B3LYP-D4/C-PCM predicts that the first intermediate in the aqueous cleavage of the Si-N bond of Si(OSiH3)3-NHSiH3 (a cluster model of silicon oxynitride) by OH⁻ (3 further explicit waters, etchant at 1 mol/L, associative path; at this point: adduct) has an interatomic distance r(Si-N) for the bond to the departing group of 1.752 angstrom.